First-principles data

lead zirconate titanate 50/50 (Pb₂ZrTiO₆) [P4mm] by DFT-r2SCAN -> smallest energy separation to the next band among states near the valence band maximum 0.00 eV, smallest principal effective mass of holes 0.49 m₀, maximum eigenvalue of the hole effective-mass tensor 1.18 m₀, absolute VBM offset between spin channels 0.00 eV, energy separation between the highest and second-highest valence bands at the VBM k-point 0.00 eV
BiTa₃O₁₀ [Pmm2] by DFT-r2SCAN -> smallest energy separation to the next band among states near the valence band maximum 0.02 eV, absolute VBM offset between spin channels 0.00 eV
CsV₄S₈ [C2] by DFT-r2SCAN -> smallest energy separation to the next band among states near the valence band maximum 0.08 eV, smallest principal effective mass of holes 1.36 m₀, absolute VBM offset between spin channels 0.00 eV, energy separation between the highest and second-highest valence bands at the VBM k-point 0.31 eV